Calculated properties

| formula | symmetry | system | theory | result |
|---|---|---|---|---|
| Co6IrPt | P4/mmm | - | r2SCAN | ρ 12.68 g/cm^3; mean nearest-neighbour distance 2.564 angstrom; a 3.650 angstrom; c-axis lattice parameter 7.285 angstrom; average nearest-neighbor distance at the 12-coordinate Co site 2.579 angstrom |
| La2Cu2AlInGa4 | Pmm2 | +0.75% biaxial strain in the (100) plane | r2SCAN | volume 20 Å³ per atom |